First-principles data

With PBEsol, we obtain for Ir on W's site at the 1/2⟨111⟩ screw dislocation in W (space group Im-3m) (Burgers vector 1/2⟨111⟩, line along ⟨111⟩, one defect per 8.2 Å of line) a distance from Ir to its nearest atom (in the bulk) of 2.75 Å and a Löwdin charge of Ir (in the bulk) of 0.31 e. With transition-state theory on HSE06-D3(BJ)//r²SCAN+rVV10, we obtain for the reaction [C4H11O2Si]* + Ru(tmm)(CO)3 → [C4H11O2Si]Ru(tmm)(CO)2* + CO (Ru(tmm)(CO)3 = tricarbonyl(trimethylenemethane)ruthenium) at a full inhibitor layer of butyltrihydroxysilane (bound by Si(nBu)(OH)3 + H* → SiC4H11O2* + H2O; 2.8 per nm²), less one molecule per cell, on amorphous SiO2 with 4.1 OH/nm² (1.45 nm² supercell, gas pressure 10 Pa) (remark: not checked against measurements; from a constrained structure, not a true saddle; one patch of a glass that a learned potential made; the slab has a lower form; with estimated vibrations) a log10 of the rate constant of the reaction from the adsorbed state in s⁻¹ (250 °C) of -6.1. With one-shot HSE06 on r²SCAN+rVV10 orbitals and geometries, we obtain for a freestanding ZrO2 membrane with (210) faces and 3 cation layers, derived from the antipolar orthorhombic Pbca polymorph (indices based on a 10.1 × 5.3 × 5.1 Å unit cell, bare surfaces) (remark: not checked against measurements; it may have no barrier to the lower form; only metastable) a surface energy (mean of both faces) of 1.69 J/m² and an energy relative to the bulk monoclinic (P21/c) phase of 1354.9 meV per cation. With RPBE//rev-vdW-DF2, we obtain for SiFCH3* → CH3* + SiF* on Co/Si-terminated CoSi(100) an activation barrier from the adsorbed reactant of 1.08 eV. Calculations on oxygen vacancy in amorphous In–Zn–O (In:Zn = 1:2) (model 3 (156 atoms/cell)) with HSE06 (relaxed in HSE06) (remark: a learned potential made the glass; not checked against measurements) yield a long-range migration barrier from the deepest site (charge +2) of 1.32 eV. Calculations on a Sb dopant on an In site in zinc-blende indium phosphide (space group F-43m, no. 216) (charge state +1, 1 unpaired electron, free-carrier scattering neglected) with PBEsol (partly with r²SCAN force constants) + T-matrix and Boltzmann transport (remark: the same calculation in r2SCAN missed its lab check on dopants that give free carriers; the defect's scattering is probably a little low; leaves out scattering by the defect's spin or reorientation; from a small supercell, whose images affect the defect strongly) yield a threshold defect concentration (lowering the lattice thermal conductivity at 300 K by 10%) of 1.8e+18 cm⁻³ and a threshold defect concentration (lowering the lattice thermal conductivity at 300 K by 50%) of 4.6e+19 cm⁻³. Calculations on the reaction Ru(Me-amd)(CO)2* → Ru(CO)2* + Me-amd* on Ru/Si-terminated CsCl-type RuSi(110) (Me-amd: N,N'-dimethylacetamidinate) with r²SCAN+rVV10//rev-vdW-DF2 (remark: the same calculation in rev-vdW-DF2 missed its lab check; the saddle has no imaginary mode on a rigid slab; the surface itself rearranges) yield an activation barrier from the adsorbed reactant of 0.58 eV. With HSE06-D3(BJ)//r²SCAN+rVV10, we obtain for the etch step (*Si)Si(OH)3 + H2O(g) → *SiH + Si(OH)4(g) (H2O breaking the last Si-Si back bond; once the site has reacted with 2 H2O) on Si(100)-(2×1):H with one H on each dimer atom (A = 1.18 nm² per surface cell) (remark: not checked against measurements) an adsorption energy before reaction (negative if bound) of -0.42 eV, a reaction energy (from the separated reactants to the separated products) of -0.88 eV, a reaction energy (from the separated reactants to the adsorbed products, before desorption) of -1.33 eV and a desorption energy of the gaseous product of 0.44 eV. Calculations on the reaction Mo(C2H5)F* → Mo(C2H5)* + F* on Mo(110) with rev-vdW-DF2 yield a Mo-F distance in the transition state (breaking bond) of 2.78 Å, a magnitude of the transition state's imaginary frequency (rigid slab) of 161 cm-1, a net Bader charge on the adsorbate in the transition state of -0.77 e and a zero-point correction to the forward barrier of -0.02 eV. Calculations on H_i in low-density a-InGaZnO4 (ρ = 5.24 g/cm³) (EF at the CBM, referenced to ½H2) with r2SCAN (remark: a learned potential made the glass; not checked against measurements) yield a standard deviation over sites of the formation energy (charge +1) of 0.21 eV and a standard deviation over sites of the formation energy (charge -1, counting only the hydride at -1) of 0.28 eV. With r²SCAN-D4//PBE0-D3(BJ), we obtain for the gas-phase reaction Zr(NMe2)3(NiPr2) → Zr(NMe2)3 + NiPr2 (remark: not checked against measurements) a bond dissociation enthalpy at 298 K of 340.7 kJ/mol. Calculations on As on Al's site in α-Al2O3 (space group R-3c) (charge -3, spin 1/2, about C1 symmetry) with HSE06 (remark: this charge is never the stable one) yield a net spin on all the Al atoms of 0.08 electrons, a net spin on all the As atoms of 0.53 electrons and a net spin on all the O atoms of 0.39 electrons.